| compound | symmetry | system | method | remark | electron affinity E<sub>ea</sub> calculated with a semilocal XC functional [eV] | semilocal ionisation potential IP = E<sub>vac</sub> − E<sub>V</sub> [eV] |
|---|---|---|---|---|---|---|
| triclinic barium pyrovanadate (Ba<sub>2</sub>V<sub>2</sub>O<sub>7</sub>) | P-1 | (010) facet | r2SCAN | - | 3.12 | 7.13 |
| monoclinic O5 Sb1 V1 | C2/c | (110) facet | r2SCAN+rVV10 | - | 7.55 | 9.91 |
| orthorhombic Cu2 S3 Si1 | Cmc2<sub>1</sub> | (100) facet | r2SCAN+rVV10 | - | 3.56 | 5.08 |
| monoclinic Cd1 P16 Zn7 | C2 | (001) facet | r2SCAN+rVV10 | from the mean of two faces 0.3 eV apart | 3.38 | 4.80 |
| SrCa3N2F2 | R-3m | (10-116) surface | r2SCAN | - | 0.61 | 2.77 |
| triclinic Mo1 O5 Sr2 | P1 | (011) facet | r2SCAN | a learned potential puts a cut that couldn't be used 0.11 J/m² lower | 3.68 | 6.13 |
| Gd2MgHfO6 | P21/m | (121) surface | r2SCAN | about 1.3 eV less on a face of like energy | 1.98 | 6.60 |
| hexagonal Mo1 Se8 W3 | P-6m2 | (0001) facet | r2SCAN+rVV10 | - | 4.06 | 4.89 |
| trigonal As2 Ge2 Te5 | P-3m1 | (0001) facet | r2SCAN+rVV10 | - | 4.38 | 4.61 |
| monoclinic Ba2 O7 Ra2 | C2/m | (101) facet | r2SCAN+rVV10 | the crystal distorts in a learned potential | 1.33 | 4.33 |
| tetragonal As4 Be1 Mg1 Sn2 | I-4 | (110) facet | r2SCAN+rVV10 | from the mean of two faces 0.4 eV apart; about 0.3 eV less on a face of like energy | 4.28 | 5.20 |
| orthorhombic F8 Ta1 Tl1 | Fmm2 | (010) facet | r2SCAN+rVV10 | about 0.8 eV more on a face of like energy | 6.06 | 10.11 |
| orthorhombic Cd7 Cl1 H1 O1 S6 Se2 Zn2 | Cmc2<sub>1</sub> | (010) facet | r2SCAN+rVV10 | - | 5.56 | 6.88 |
| AsP3S6 | P-1 | (010) surface | r2SCAN+rVV10 | - | 3.90 | 5.96 |
| Pr6OsBr10 | P-1 | (001) surface | r2SCAN+rVV10 | 4f levels left out | 3.92 | 4.07 |
| tetragonal Ba2 Cu2 F1 Mg1 O5 Sc1 Se1 Sr2 Te1 | P4/nmm | (001) facet | r2SCAN+rVV10 | - | -0.41 | 1.40 |
| wurtzite magnesium telluride | - | (10-10) facet | r2SCAN+rVV10 | - | 3.05 | 6.20 |
| tetragonal As2 Cd1 N2 Th2 Zn1 | P4/nmm | (104) facet | r2SCAN+rVV10 | - | 3.49 | 4.03 |
| fergusonite lanthanum niobate | C2/c | (010) facet | r2SCAN | - | 2.83 | 7.15 |
| InGa3N4 | Cm | (10-1) surface | r2SCAN+rVV10 | from the mean of two faces 1.0 eV apart | 4.28 | 5.66 |
| rhombohedral zinc silicate (Zn<sub>2</sub>SiO<sub>4</sub>) | R-3 | (21-31) facet | r2SCAN+rVV10 | about 0.6 eV more on a face of like energy | 3.87 | 7.32 |
| orthorhombic Cd4 F7 N1 O3 | Pcca | (010) facet | r2SCAN+rVV10 | - | 6.47 | 8.52 |
| Pb8Zr5Ti3O24 | Pm | (010) surface | r2SCAN | from the mean of two faces 0.4 eV apart; a learned potential puts a cut that couldn't be used 0.09 J/m² lower | 2.50 | 5.46 |
| rhombohedral Fe1 Mn2 Nb1 O6 | R3 | (11-20) facet | r2SCAN+U+rVV10 | a learned potential puts a cut that couldn't be used 0.29 J/m² lower | 4.04 | 5.89 |